| Crystal | Symmetry | Method | Reflectance (450 nm) [%] | Reflectance (550 nm) [%] | Reflectance (633 nm) [%] | Reflectance (650 nm) [%] |
|---|---|---|---|---|---|---|
| orthorhombic MgCoNi | Imma, No. 74 | r2SCAN | 59 | 64 | 66 | 67 |
| hexagonal V4C2PS | P-6m2, No. 187 | r2SCAN | 43 | 52 | 50 | 50 |
| Co2BeGe | Fm-3m | r2SCAN | 49 | 51 | 51 | 51 |
| tetragonal Pd7CuP2 | I4/mmm, No. 139 | r2SCAN | 51 | 50 | 53 | 54 |
| orthorhombic La2AuZn5 | Cmcm, No. 63 | r2SCAN | 58 | 60 | 61 | 62 |
| Ca2CuAu | Amm2 | r2SCAN | 52 | 57 | 54 | 55 |
| rhombohedral Ca4Te3 | R-3m, No. 166 | r2SCAN+rVV10 | 18 | 24 | 19 | 19 |
| cubic La4PdGa12 | Im-3m, No. 229 | r2SCAN | 64 | 70 | 67 | 67 |
| TiRh5Si | P4/mmm | r2SCAN | 66 | 55 | 53 | 54 |
| tetragonal LaAuAl6 | P4/mmm, No. 123 | r2SCAN | 58 | 56 | 55 | 55 |
| monoclinic Sr2PdCu2 | C2/c, No. 15 | r2SCAN | 44 | 47 | 51 | 52 |
| orthorhombic Sr2Rh4Sb3 | Cmce, No. 64 | r2SCAN | 40 | 50 | 50 | 50 |
| tetragonal Ca2MgZn3Ge4 | P-4m2, No. 115 | r2SCAN | 54 | 46 | 46 | 46 |
| monoclinic Dy4BIBr4 | C2/m, No. 12 | r2SCAN+rVV10 | 20 | 25 | 22 | 22 |
| cubic ThRu2 | Fd-3m, No. 227 | r2SCAN | 58 | 59 | 60 | 60 |
| tetragonal ZrTi2Nb | P4/mmm, No. 123 | r2SCAN | 50 | 50 | 53 | 55 |